{"compound": "Pd diffusion along the coincidence interface of Cu(111) with N-terminated WC-type TaN(0001)", "system": "matched at 4:3 surface cells, rotated by 30°, TaN strained by -0.6% and -0.6%", "method": "DFT (PBEsol)", "remark": "the same calculation in r2SCAN missed its lab check; an idealized interface", "energy of substitutional Pd relative to the lowest-energy Pd configuration there [eV]": 0.00, "energy difference between the substitutional Pd–vacancy pair on Cu sites and the most stable state of Pd there [eV]": 0.49}
{"compound": "Pd diffusion in bulk Ru", "method": "r2SCAN meta-GGA", "remark": "this method missed its lab check", "energy of substitutional Pd relative to the lowest-energy Pd configuration there [eV]": 0.00, "energy difference between the substitutional Pd–vacancy pair on Ru sites and the most stable state of Pd there [eV]": 2.60}